Calculated properties

formula; space group; system; method; remark; result
TiSi₂ (titanium disilicide); Fddd; stoichiometric crystal, with a the shortest axis and c the longest; PBEsol + transition-state theory with r2SCAN vibrations; "the same calculation in r2SCAN missed its lab check on diffusion in compounds; leaves out a mechanism that could be faster; a lower path may exist"; "Arrhenius activation energy at 300 °C of the net-transport (not tracer) diffusivity of Ti (along c) 5.09 eV; log10 of the net-transport (not tracer) diffusivity of Ti in cm²/s at 100 °C (along c) -67.4; log10 of the net-transport (not tracer) diffusivity of Ti in cm²/s at 300 °C (along c) -43.4; log10 of the net-transport (not tracer) diffusivity of Ti in cm²/s at 400 °C (along c) -36.8"
TiSi; Pnma; stoichiometric crystal; r2SCAN + transition-state theory with r2SCAN vibrations; "this method missed its lab check on diffusion in compounds; leaves out a mechanism that could be faster; a lower path may exist"; "Arrhenius activation energy at 300 °C of the net-transport (not tracer) diffusivity of Ti (along a) 5.81 eV; log10 of the net-transport (not tracer) diffusivity of Ti in cm²/s at 100 °C (along a) -76.9; log10 of the net-transport (not tracer) diffusivity of Ti in cm²/s at 300 °C (along a) -49.5; log10 of the net-transport (not tracer) diffusivity of Ti in cm²/s at 400 °C (along a) -41.9; prefactor of the net-transport (not tracer) diffusivity of Ti (along a) 40 cm²/s; activation volume of the net-transport (not tracer) diffusivity of Ti (along a) 1.50 atomic volumes"
Al2Ti; Cmmm; stoichiometric crystal, with the a axis shorter than b; RPBE + transition-state theory with r2SCAN vibrations; "the same calculation in r2SCAN missed its lab check on diffusion in compounds; a lower path may exist"; "Arrhenius activation energy at 300 °C of the net-transport (not tracer) diffusivity of Ti (along b) 3.46 eV; log10 of the net-transport (not tracer) diffusivity of Ti in cm²/s at 100 °C (along b) -47.1; log10 of the net-transport (not tracer) diffusivity of Ti in cm²/s at 300 °C (along b) -30.8; log10 of the net-transport (not tracer) diffusivity of Ti in cm²/s at 400 °C (along b) -26.3"